DFT results

a single Pt adatom on the Mo(110) surface was studied in r2SCAN+rVV10, where its nearest Mo neighbor distance in the transition-state geometry of the most favorable hop equals 2.46 Å, its elevation above the unadsorbed surface's outermost atom at the activated state of the easiest hop equals 1.97 Å, its net atomic charge from Bader analysis at the saddle of the easiest hop equals -0.79 e and its abs(μ$_{spin}$) on the adatom (Hirshfeld, easiest-hop saddle) equals 0.00 Bohr magnetons.